Task: estimate the r²SCAN result for ReSi(112̄2) surface in #187.
Answer: work function 4.99 eV

Q: What does r²SCAN give for TiW3N4 in Pm-3m?
A: The density is 13.57 g/cm³, the energy above competing phases is 539 meV/atom and the states at Fermi level is 0.58 per eV per atom.

Task: estimate the r2SCANh result for YAuO₂ in #166.
Answer: calculated least direct gap 3.62 eV, calculated band gap with spin-orbit coupling 3.32 eV, density 8.04 g/cm³ and energy above competing phases 49 meV/atom

Q: What does r2SCAN+rVV10 give for CdZnSeS in P3m1?
A: The net magnetic moment is 0.00 μB per atom.

Q: What does AMSET without the carriers' screening of phonons (r2SCAN's bands fitted to HSE06's, with spin-orbit coupling) give for CuAu3Ga2Al2Te8 in P-4 (temperature: 600, bands: hse06, carriers: holes, doping: 19)?
A: The Seebeck coefficient with 10¹⁹ holes per cm³ at 600 K by AMSET is 342 μV/K, the peak power factor with holes at 600 K by AMSET is 18.6 μW/(cm K²), the peak power factor with holes at 600 K by AMSET along the best axis is 19.5 μW/(cm K²), the ratio of the best axis's peak power factor with holes at 600 K by AMSET to the worst axis's at that doping is 1.2 and the peak figure of merit with holes at 600 K for an assumed lattice is 0.70.

Task: estimate the r2SCAN+U result for TiWO4 in Cmmm.
Answer: density 7.41 g/cm³ and energy above competing phases 20 meV/atom

Q: What does r²SCAN give for CsNi₂P₂ in #12?
A: The volume is 21.2 Å³ per atom.

Q: What does r²SCAN give for Sr3Ti3O8 in Cmmm (remark: the magnetic order is undecided)?
A: The net magnetic moment is 0.03 μB per atom.

Task: estimate the r2SCAN+rVV10 result for AgGaGeSe4 in I-4.
Answer: energy above competing phases 37 meV/atom and cohesive energy 3.41 eV/atom

Task: estimate the r2SCAN+U result for Ag₂Co₂In(PO₄)₃ in #15.
Answer: density 5.32 g/cm³ and energy above competing phases -3 meV/atom

Task: estimate the r2SCAN+rVV10 result for Y₄N₃Br in #166.
Answer: formation energy -1.81 eV per atom

Q: What does r2SCAN, of the electrons alone, at long wavelengths give for MgBeSiO4 in Pnma?
A: The birefringence is 0.044 and the refractive index is 1.707.

Task: estimate the r²SCAN result for NbTeI in #160.
Answer: electronic permittivity by r2SCAN 13.06

Task: estimate the r²SCAN result for TiNb₂Mo in #216.
Answer: density 8.09 g/cm³, energy above competing phases 78 meV/atom, cohesive energy 5.79 eV/atom and states at Fermi level 1.44 per eV per atom

Q: What does r²SCAN give for Hf₂CO₂ in #164?
A: The bulk modulus is 243 GPa.

Q: What does r²SCAN give for K12WO6 in R-3?
A: The volume is 36.4 Å³ per atom.

Q: What does r²SCAN give for the (20-1) surface of NbAs2 in C2/m?
A: The surface energy is 1.10 J/m².

Task: estimate the r²SCAN result for the (1-11) surface of PbBi6O12 in P-1.
Answer: surface energy 0.43 J/m²

Q: What does r²SCAN give for K₂SnSi₃O₉·H₂O(001) surface in #14?
A: The ionization potential is 5.81 eV.

Q: What does r²SCAN give for ordered SrZr₀.₅Ti₀.₅B₂O₆ in #148?
A: The electronic permittivity by r2SCAN is 3.47.

Task: estimate the r²SCAN result for CsBaBiUO₇(130) surface in #74 (remark: may be polar).
Answer: surface energy 0.79 J/m²

Task: estimate the r²SCAN result for LiSc₂InS₄ in #166.
Answer: bulk modulus 56 GPa

Task: estimate the HSE result for BeP₂ in #122.
Answer: calculated band gap 0.45 eV

Task: estimate the strained cells' stresses (r2SCAN) result for ordered BeGe₀.₅Si₀.₅N₂ in #82 (temperature: 300, bands: hse06, carriers: holes, doping: 19).
Answer: longitudinal modulus, as AMSET was given it 450 GPa